Computed values

Task: estimate the HSE06-D3(BJ)//r2SCAN+rVV10 result for the etch step (*Si)2(*SiCl)Si• + HCl(g) → (*Si)2(*SiCl)SiCl + H(g) (the dangling bond taking Cl from HCl) on Si(100)-2×1 with the dangling bond of every dimer atom saturated by one Cl (1.18 nm² cell) (remark: its k-points omit Γ, so the gap may be too wide).
Answer: theoretical band gap of the thin slab before the reaction step, including surface states 1.48 eV, HOMO level of the slab before the etch step (E_vac = 0) -6.25 eV, position of the slab's lowest empty level prior to reaction, with the vacuum level set to zero -4.78 eV, theoretical thin-slab band gap including surface states after the reaction step and removal of any gaseous product 1.95 eV, E_HOMO of the reacted slab (E_vac = 0, any gas product removed) -6.54 eV and E_LUMO − E_vac of the slab (after the step, any gaseous product desorbed) -4.58 eV

Task: estimate the transition-state theory with Eckart tunneling on CCSD(T)//ωB97X-D3(BJ) result for the protonolysis reaction WOCl4(g) + HI(g) → WOCl3I(g) + HCl(g) (remark: the same calculation in ωB97M-V missed its lab check on rates; its basis overbinds saddles with such heavy atoms, so the barrier is probably too low).
Answer: log10(k∞/cm³ molecule⁻¹ s⁻¹) at 100 °C -19.6, log10(k∞/cm³ molecule⁻¹ s⁻¹) at 200 °C -18.3, log10(k∞/cm³ molecule⁻¹ s⁻¹) at 300 °C -17.4 and log10(k∞/cm³ molecule⁻¹ s⁻¹) at 400 °C -16.7